Within r2SCAN on HSE06 geometries, Mg on Si's site in 4H-SiC (P63mc) (4H polytype, charge +1, spin 3/2, on the quasi-cubic site of Si, about C3v symmetry) is found to have a total carbon spin population of 2.79 electrons, a total magnesium spin population of 0.14 electrons and a total silicon spin population of 0.07 electrons.